crystal; system; functional; remark; segregation energy from an interstitial site in bulk NiAl (negative if bound) (most stable site) [eV]
boron atom occupying an interstitial hole at the Σ3 (112)[1-10] symmetric tilt CSL boundary in CsCl-structure NiAl; one impurity atom per 0.80 nm²; DFT-r2SCAN; not checked against measurements; -1.83